Simulation summary

formula, space group, case, functional, largest shift of a host atom [Å]
rhombohedral AgBaZn₂, R3̄m, "neutral N interstitial, 32-atom cell", r2SCAN, 0.208
Si3CGe2, Cm, "neutral Ge interstitial, 36-atom cell", r2SCAN, 1.291
Mg3TiTa3N8, R-3m, "neutral Mg interstitial, 30-atom cell", r2SCAN, 0.090
monoclinic Cd₅Mg₃S₆Se₂, Cm, "neutral Li interstitial, 32-atom cell", r2SCAN, 0.193
cubic Rh₇W, Fm3̄m, "neutral B interstitial, 32-atom cell", r2SCAN, 0.106
monoclinic AuGaOY₄, P2₁/m, "neutral Ga on the Y site (next to 1 O), 28-atom cell", r2SCAN, 0.316
NaBi2TaO6, R3, "neutral O vacancy (2-fold site), 40-atom cell", r2SCAN, 0.331
tetragonal CaCo₂GeSi, I4mm, "neutral N interstitial, 25-atom cell", r2SCAN, 0.456
orthorhombic FeTi₃, Cmcm, "neutral Fe self-interstitial, 24-atom cell", r2SCAN, 0.190
Au10Zn2Bi, P-1, "neutral C interstitial, 26-atom cell", PBEsol, 0.305
hexagonal CdMgSe₃Zn, P6₃mc, "neutral H interstitial, 36-atom cell", r2SCAN, 0.316
monoclinic InSSe, P2₁/c, "neutral Se vacancy, 24-atom cell", r2SCAN, 0.685